hybrid DFT (HSE06) run on α-Al2O3, Fe_i, charge 0, spin 1, about S6 symmetry, nucleus: Al with 6 O at 1.84 to 1.98 Å, 3.68 Å from the atom with the most spin, mean of 6 alike finished: ²⁷Al C_Q = -3.37 MHz, asymmetry parameter η = 0.67, spin-up minus spin-down electron count in the atom's Voronoi cell = 0.001 electrons, N_p↑ − N_p↓ in the atom's PAW sphere = 0.001 electrons
hybrid DFT (HSE06) run on wurtzite AlN in P63mc, C on N's site, charge 0, spin 1/2, about Cs symmetry, nucleus: Al with 4 N at 1.89 to 1.92 Å, 4.79 Å from the atom with the most spin finished: ²⁷Al C_Q = 3.01 MHz, asymmetry parameter η = 0.02, spin-up minus spin-down electron count in the atom's Voronoi cell = 0.005 electrons, N_s↑ − N_s↓ in the atom's PAW sphere = 0.001 electrons, N_p↑ − N_p↓ in the atom's PAW sphere = 0.003 electrons, atomic d spin population ρ_d (PAW sphere) = 0.001 electrons